Computed values

Compound & Symmetry & Theory & Main component Vzz of the EFG tensor at Sc [×10²¹ V/m²] & Sc-site field-gradient asymmetry parameter & abs(CQ) for Sc [MHz] & Highest nuclear quadrupole resonance frequency of scandium [MHz] & Main component Vzz of the EFG tensor at Cu [×10²¹ V/m²] & Cu-site field-gradient asymmetry parameter \\
\hline
Sc2CuGa2 & P4/mbm, #127 & r2SCAN & -2.71 & 0.33 & 14.4 & 3.05 & -0.60 & 0.00 \\